First-principles data

L12 trinickel aluminide
functional: DFT (PBEsol)
V/N: 10.9 A^3/atom

AlGa₂Se₃ (space group P1̄, No. 2)
functional: PET-OMat-S+D3(BJ) (machine-learned potential)
V/N: 24.6 A^3/atom

MoRu₂ (space group P3m1, No. 156)
functional: hybrid DFT (HSE06)
density of states within about 0.4 eV of the Fermi energy: 0.699 states/eV per atom

ordered MoBr₃.₅Cl₀.₅ (space group Cm, No. 8)
functional: hybrid DFT (HSE06)
largest atomic spin magnetic moment: 0.784 μ_B